First-principles data

Compound  Space group  Case  Method  Remark  Result
amorphous hydrogenated silicon carbide (a-SiC:H) containing 42 at.% hydrogen (Si40C44H60 model)  -  reaction Si-H + NH3 → Si-NH2 + H2 of one molecule with one Si-H bond, at one 1.48 Å bond picked as typical, with the attacked Si bonded to 1 H, 1 C and 2 Si, and the leaving H to 1 Si  PBE0-D3(BJ) on r²SCAN+rVV10 geometries  the glass is a bond-switching model  theoretical gap of the cell at Γ (before the molecule comes) 4.57 eV; theoretical gap of the cell at Γ (with the molecule beside it, before it reacts) 4.59 eV; theoretical gap of the cell at Γ (in the product) 4.41 eV
CHNH2(ads) → NH2(ads) + CH(ads) on IrSi(011) with Si termination, axes b < a < c  -  -  harmonic transition-state theory on RPBE//rev-vdW-DF2  -  log10 of the forward rate constant in s⁻¹ (200 °C) 9.1; log10 of the forward rate constant in s⁻¹ (300 °C) 9.9; log10 of the forward rate constant in s⁻¹ (400 °C) 10.4; log10 of the backward rate constant in s⁻¹ (300 °C, per site at unit coverages) 7.8
CH3NH2* on Si-terminated PtSi(011) (setting with b < a < c)  -  -  detailed balance with unit sticking on rev-vdW-DF2  this method missed its lab check on binding energies  log10 of the desorption rate constant in s⁻¹ (200 °C) 1.8; log10 of the desorption rate constant in s⁻¹ (300 °C) 4.3; log10 of the desorption rate constant in s⁻¹ (400 °C) 6.1
gaseous MnBr⁺  -  sextet, cation of: manganese monobromide  ωB97X-D3(BJ)  -  Mn-Br distance 2.235 Å
gaseous GaC5Cl2H11O2 in the saturated vapor over solid Ga2(mmp)2Cl4  -  crystalline molecular solid, P21/c symmetry, primitive-cell Z = 2  PBE0-D4//rev-vdW-DF2  the same calculation in rev-vdW-DF2 missed its lab check on differences between like compounds; melting and decomposition are ignored; this method overstates metal-organics' vapor pressures, on average over tenfold  mole fraction (at the temperature where the vapor pressure is 1 Torr) 0.0010
reduced-density amorphous InGaZnO4 (ρ = 5.53 g cm⁻³)  -  O atom (bonded to 2 In and 1 Ga; 2.83 Å from the defect) at interstitial H (charge -1; as H on metal; nearest metals In at 1.9 Å, In at 2.0 Å, In at 3.6 Å, In at 3.7 Å and In at 3.7 Å)  DFT-r2SCAN  not checked against measurements; a learned potential made the glass; usually not the lowest form at this charge; without the cell's charged background, about 0.2 eV higher per unit of positive charge; with the core hole its sign may differ  initial-state O 1s binding-energy shift (relative to its element's mean in the defect-free film) -0.31 eV; initial-state O 1s binding-energy shift (relative to the same atom without the defect) -0.28 eV
OSG (SiCOH) with two methyl groups per three Si atoms (modeled as Si27C18O45H54)  -  reaction Si-O + H2S → Si-SH + H-O of one molecule with one Si-O bond, before reaction, with the molecule sitting by one 1.63 Å bond taken as typical, where the attacked silicon bonds to 3 O and 1 C and the departing oxygen bridges 2 Si at 148°  r²SCAN+rVV10  the glass is a bond-switching model  Bader charge of the attacked Si 3.16 e; Bader charge of the leaving O -1.64 e; Bader charge of the molecule's S 0.09 e; Bader charge of the transferred H -0.03 e
dissociation of adsorbed BOH into adsorbed OH and B on W(110)  -  -  harmonic transition-state theory on optB88-vdW//rev-vdW-DF2  the same calculation in rev-vdW-DF2 missed its lab check on barriers  log10 of the forward rate constant in s⁻¹ (200 °C) -1.2; log10 of the forward rate constant in s⁻¹ (300 °C) 1.0; log10 of the forward rate constant in s⁻¹ (400 °C) 2.6; log10 of the backward rate constant in s⁻¹ (300 °C, per site at unit coverages) 3.3
amorphous phase of In-Ga-Zn-O with 10:1:1 cation stoichiometry  -  10 O atoms (those within 4 Å of the defect) at an O vacancy (charge +2; the missing O was bonded to 3 In; nearest metals In at 2.3 Å, In at 2.5 Å, In at 3.0 Å, In at 3.2 Å and In at 3.5 Å)  DFT-r2SCAN  not checked against measurements; a learned potential made the glass; without the cell's charged background, about 0.2 eV higher per unit of positive charge  mean initial-state O 1s binding-energy shift (relative to the same atoms without the defect) 0.19 eV
amorphous Al2O3 with 7.2 OH per nm²  -  reaction O-H* + MoO2Cl2 → O-MoO2Cl* + HCl at a full inhibitor layer of hexanethiol (bound by HexSH + OH* → C6H13S* + H2O; 4.5 per nm²), less one molecule per cell,, 1.11 nm² cell  rev-vdW-DF2//r²SCAN+rVV10  not checked against measurements; from a constrained structure, not a true saddle; one patch of a glass that a learned potential made; the slab has a lower form  transition-state energy (relative to the separated reactants) 0.48 eV; activation barrier (from the adsorbed state) 0.87 eV
AuAl  P21/m  Au self-interstitial, interstitial void site, not a split interstitial, lowest-energy configuration found, cell setting with β = 92°  r²SCAN + dilute-defect thermodynamics  not checked against measurements  effective (Arrhenius) formation energy at 300 °C (stoichiometric crystal) 1.83 eV; effective (Arrhenius) formation energy at 300 °C (0.2 at.% excess Al) 2.26 eV; effective (Arrhenius) formation energy at 300 °C (0.2 at.% excess Au) 1.27 eV
CHOH* → CH* + OH* on Ru(10-11)  -  -  harmonic transition-state theory on rev-vdW-DF2  this method missed its lab check on barriers  log10 of the forward rate constant in s⁻¹ (200 °C) 10.6; log10 of the forward rate constant in s⁻¹ (300 °C) 11.0; log10 of the forward rate constant in s⁻¹ (400 °C) 11.3; log10 of the backward rate constant in s⁻¹ (300 °C, per site at unit coverages) -5.0
reactant complex of the gas-phase reaction Si(CH3)3(N(CH3)2) + Si(OH)(OSiH3)3 → Si(CH3)3(OSi(OSiH3)3) + HN(CH3)2  -  singlet; second reactant: a molecular model of a lone silanol; surface modeled: silica  PW6B95-D3(BJ)//ωB97X-D3(BJ)  not checked against measurements  enthalpy at 298 K relative to the separated reactants -50.0 kJ/mol
La-doped polar orthorhombic ZrO2 (Pca2₁) with La on 6.25% of cation sites and charge-compensating vacancies on 1.56% of O sites  -  film orientation (111), +1% biaxial strain, Zr30La2O63 simulation cell, one quasi-random structure  r²SCAN+rVV10  -  mean Bader charge of La 2.14 e; mean Bader charge of Zr 2.68 e; mean Bader charge of O -1.35 e
titanium trialuminide (TiAl3)  I4/mmm  W impurity, rich limits from the elemental reference phases or the onset of spontaneous vacancy formation, neglecting secondary compound phases  optB86b-vdW on r²SCAN geometries  the same calculation in r2SCAN missed its lab check; this route is in doubt  equilibrium activation energy of diffusion by Al vacancies, from its most stable site (Ti-rich) 2.68 eV; equilibrium activation energy of diffusion by Al vacancies, from its most stable site (Al-rich) 5.34 eV
HfO2-on-SiO2 dielectric stack on the (110) surface of silicon  -  Si atom (bonded to 3 Si at 2.31 to 2.33 Å; 0.0 Å from the defect's centre; 0.6 Å into the Si from the Si/SiO2 interface at the channel's lower face) at a Si dangling bond (backed by three Si, a centre of the Pb family) (charge -1; 0.6 Å into the Si from the Si/SiO2 interface at the channel's lower face) in a stack  r²SCAN ΔSCF on HSE06 geometries  atoms' shifts narrowly missed their lab check; one small model of the interface; the frozen core made Si's shifts 12% too large in test molecules  core-level Si 2p binding-energy shift (relative to the same atom without the defect) -1.49 eV
Si(100)-p(2×2) + 6.8 H/nm², adsorbed on the bare buckled-dimer surface  -  reaction H(g) → H(surface), surface unit cell of 1.18 nm²  rev-vdW-DF2//r²SCAN+rVV10  r2SCAN+rVV10 missed its lab check on metals  mean reaction energy (from zero up to this coverage) -3.38 eV
polar orthorhombic (Pca21) ZrO2 with Gd on 3.12% of the cation sites and Nb on 3.12% of the cation sites  -  stress-free, one quasi-random Zr30GdNbO64 cell, uniform polarization reversal through the tetragonal structure  r²SCAN+rVV10  not checked against measurements  switching barrier 36.5 meV per formula unit; energy of the reversed state relative to the start, with the dopants left in place -2.4 meV per formula unit; spontaneous polarization (half the charge switched along c) 53.4 μC/cm²
CH3N(CH)CH2CH2N(CH2)CH3 adsorbed on CoAl(110) exposing both Al and Co atoms  -  -  rev-vdW-DF2  some starts fell apart, so it may be short-lived  net Bader charge on the adsorbate -1.26 e; work function change on adsorption (one adsorbate per 0.91 nm²) -1.85 eV; highest harmonic wavenumber of the adsorbate 3031 cm-1
Rh(111) (clean surface)  -  N atom (bonded to 3 F, and to Rh of the surface) of intact adsorbed NF3, surface concentration Γ = 1.01 nm⁻²  RPBE ΔSCF on r²SCAN+rVV10 geometries  not checked against measurements; at best metastable, as a reacted form is lower  core-level N 1s binding-energy shift (relative to N bonded to 3 F in gaseous NF3, after adding the adsorbate-free surface's work function) -4.52 eV
isolated Be⁰–Ru⁰ atom pair  -  lowest-energy electronic solution found, vs. two non-interacting atoms  scalar-relativistic Hartree-Fock  not checked against measurements  interaction energy (0.9 Å apart) 50.21 eV; interaction energy (1 Å apart) 31.47 eV; interaction energy (1.1 Å apart) 19.80 eV; interaction energy (1.2 Å apart) 12.81 eV; interaction energy (1.3 Å apart) 8.191 eV; interaction energy (1.4 Å apart) 5.086 eV
an O vacancy holding one H in amorphous Ga-Zn oxide (Ga:Zn = 2:1)  -  charge +1, with H bonded to Ga at 1.68 Å, Ga at 1.73 Å, and 2.69 Å from the nearest O  DFT-r2SCAN  a learned potential made the glass; this method's wavenumbers just missed their lab check  highest harmonic wavenumber of H 1502 cm-1; Bader charge of H -0.43 e
Co-doped polar orthorhombic HfO2 (Pca2₁) with Co on 3.12% of cation sites and charge-compensating vacancies on 1.56% of O sites  -  unstressed, one Hf31CoO63 SQS, +P to −P along the lowest unconstrained path located, 32 f.u. switched  r²SCAN+rVV10  -  volume per cation site (at the transition state) 32.83 Å³; theoretical band gap (at the transition state) 2.10 eV
amorphous phase of In-Ga-Zn-O with 1:2:1 cation stoichiometry  -  O atom (bonded to 1 In, 1 Ga and 1 Zn; 3.60 Å from the defect) at an O vacancy holding two H (charge 0; as two H on metals; the missing O was bonded to 1 In, 2 Ga and 1 Zn; nearest metals Zn at 1.9 Å, Ga at 2.0 Å, In at 2.2 Å, Ga at 3.0 Å and Ga at 3.2 Å)  HSE06 on r²SCAN geometries  such values missed their lab check; a learned potential made the glass; includes a lasting rearrangement of the glass  quadrupole coupling C_Q of ¹⁷O 5.96 MHz